First-principles data

TiTa2NbMo4(11-20) surface (R-3m), thickness t = 6.8 Å / HSE06 hybrid DFT / calculated band gap: 0.00 eV
CsGeSb (Cmc21) / HSE06 hybrid DFT / lattice constant a: 4.243 Å / lattice constant b: 7.323 Å / lattice constant c: 14.06 Å / density: 4.977 g/cm³ / mean distance to the nearest neighbour: 3.076 Å / mean distance from Ge to its 3 nearest neighbours: 2.758 Å
WPd4 (R-3m) / r2SCAN meta-GGA / lattice constant a: 2.771 Å / lattice constant c: 33.94 Å / density: 13.45 g/cm³ / mean distance to the nearest neighbour: 2.744 Å / shortest distance between two atoms: 2.727 Å
CuAsTe3(110) surface (Cmc21), thickness t = 12.4 Å / r2SCAN+D4+SOC / calculated band gap: 0.20 eV
Cs5F4Cl(100) surface (C2/m), thickness t = 12.5 Å / r2SCAN+SOC / ionization energy: 4.81 eV
CuGaSn3O8 (Cm), neutral vacant O site (site 4 of 6), 26-atom supercell / r2SCAN meta-GGA / density of states within about 0.4 eV of the Fermi level: 0.211 states/eV per atom
TiV3(100) surface (P4/nmm), thickness t = 6.0 Å / r2SCAN meta-GGA / density of states within about 0.2 eV of the Fermi level: 1.438 states/eV per atom
Fe3Pd4Ni2 (C2/m) / OFR2 / magnetic moment: 1.32 μB per atom